According to HSE, the B_Si defect near the polar-face SiO$_{2}$/4H-SiC interface (1.5 Å into the amorphous SiO2 from interface 2, the C face, (000-1), of 4H-SiC against SiO2, at a site bonded to 1 C + 3 O) (remark: one site in one model; this method missed its lab check) has a Fermi level above the 4H-SiC VBM at which charge states +1 and 0 have equal formation energy of 0.27 eV, a thermodynamic charge-transition level ε(+1/0) below the conduction-band minimum of 4H-SiC of 2.87 eV, a (+1/0) charge transition level above the a-SiO$_{2}$ VBM of 2.55 eV, a thermodynamic transition level (+1/0), energy below the conduction band minimum of amorphous SiO$_{2}$ of 4.92 eV, a Fermi level above the 4H-SiC VBM at which charge states 0 and -1 have equal formation energy of 1.12 eV and a thermodynamic charge-transition level ε(0/-1) below the conduction-band minimum of 4H-SiC of 2.01 eV.